DFT results

| formula | symmetry | case | method | remark | result |
|---|---|---|---|---|---|
| zinc-blende CdTe | F-43m | Ta on Cd's site | DD-RSH-CAM | a charge may not be stable | highest stable charge state 3 e |
| the reaction SiH3OCH(CH3)2* → CH3CH(CH3)O* + SiH3* on Si/Ti-terminated Ti5Si3(0001) | - | - | rev-vdW-DF2 | this method missed its lab check; the program warned about an electronic state; the barrier may be too low, as DFT didn't follow the whole path; it probably has a faster way to split | Ea from the adsorbed reactant 0.29 eV; apparent activation energy relative to the gas-phase reactant -2.68 eV |